Simulation summary

At the HSE06+D3(BJ) level, a two-dimensional (2D) nanosheet of monoclinic BiTe₂ in #12 (3L) shows an E_vac − E_VBM of 4.7 eV. According to rMS-RPBEl, a neutral Y vacancy in orthorhombic YAgZrS₄ in #74 (pure-element reservoirs, 28-atom supercell) (remark: doubtful: it includes the strain energy of another functional's geometry) has an E_form of 8.6 eV.